AlCl₄ on the Al-terminated (110) surface of D0₂₃ ZrAl₃
functional: rev-vdW-DF2
closest Al(ads)–Zr(surf) contact: 2.87 Å
shortest Al-Al bond length at the adsorbate/surface interface: 2.94 Å
closest Cl(ads)–Al(surf) contact: 2.33 Å
d_max(Al-Cl) within the adsorbate: 2.50 Å